First-principles data

compound & space group & system & theory & remark & result \\
\hline
tetragonal CaRuO$_4$ & I4$_1$ & neutral native calcium interstitial, simulation box of 24 atoms & AM05 & - & net spin moment of the cell 0.058 μB; largest spin moment on one atom 0.221 μB \\
trigonal Ba$_2$H$_3$I & P$\bar{3}$m1 & neutral iodine-site vacancy, simulation box of 24 atoms & optB88-vdW & doubtful & net spin moment of the cell 0.333 μB; largest spin moment on one atom 0.047 μB \\
chalcopyrite magnesium silicon arsenide & - & iron substitutional on silicon, 1 of 8 replaced & r2SCAN meta-GGA & - & net spin moment of the cell 4 μB; largest spin moment on one atom 3.345 μB \\
CuAlTe2 & I-42d & Co substituting for Al, 1 in 8 & r2SCAN meta-GGA & - & net spin moment of the cell 2.003 μB; largest spin moment on one atom 2.175 μB \\
2H-copper aluminum oxide & P6$_3$/mmc & ruthenium substitutional on aluminum, Ru doping level: 12.5% & DFT (PBEsol) & - & net spin moment of the cell 1 μB; largest spin moment on one atom 0.618 μB \\
hexagonal Ni$_2$Mo$_3$O$_8$ & P6$_3$mc & neutral molybdenum-site vacancy, simulation box of 26 atoms & r²SCAN+rVV10 & - & net spin moment of the cell 8 μB; largest spin moment on one atom 1.657 μB \\
rhombohedral BaTiO3 & R3m & Cu substituting for Ti, 1 in 9 & r²SCAN+D3(BJ)-ATM & - & net spin moment of the cell 2.999 μB; largest spin moment on one atom 0.993 μB \\
monoclinic La$_4$Y$_2$O$_9$ & Cm & neutral lanthanum-site vacancy (site 1 of 4), simulation box of 30 atoms & r2SCAN meta-GGA & - & net spin moment of the cell 3 μB; largest spin moment on one atom 0.691 μB \\
Fe6PdNi5 & Cmmm & neutral O interstitial, 36-atom cell & HSE06 hybrid DFT & doubtful & net spin moment of the cell 67.97 μB \\
tetragonal Sr$_3$GeO$_5$ & I4/mcm & indium substitutional on germanium, 1 of 4 replaced & DFT (PBEsol) & - & net spin moment of the cell 1 μB; largest spin moment on one atom 0.222 μB \\
rhombohedral BaCoSe$_2$O$_8$ & R$\bar{3}$ & neutral oxygen-site vacancy (4-fold site), simulation box of 36 atoms & r2SCAN meta-GGA & - & net spin moment of the cell 9 μB; largest spin moment on one atom 2.652 μB \\
CdAt2 & R-3m & neutral Cd vacancy (site 1 of 2), 24-atom cell & HLE17 & - & net spin moment of the cell 2.019 μB; largest spin moment on one atom 0.245 μB \\
chalcopyrite cadmium germanium phosphide & I$\bar{4}$2d & cobalt substitutional on germanium, 1 of 8 replaced & DFT (PBEsol) & doubtful: the moment doesn't fit the electron count, so bands are partly filled on this k-mesh & net spin moment of the cell 0.840 μB; largest spin moment on one atom 0.423 μB \\
anti-bixbyite magnesium nitride & - & molybdenum substitutional on magnesium, 1 of 24 replaced & mBEEF & - & net spin moment of the cell 4 μB; largest spin moment on one atom 2.442 μB \\
zircon (ZrSiO$_4$) & - & sodium substitutional on silicon, 1 of 6 replaced & DFT-LDA & - & net spin moment of the cell 3 μB; largest spin moment on one atom 0.794 μB \\
monoclinic ordered In$_{0.2}$Ga$_{0.8}$N & Cm & neutral gallium-site vacancy (site 3 of 4), simulation box of 30 atoms & DFT-LDA & - & net spin moment of the cell 3 μB; largest spin moment on one atom 0.714 μB \\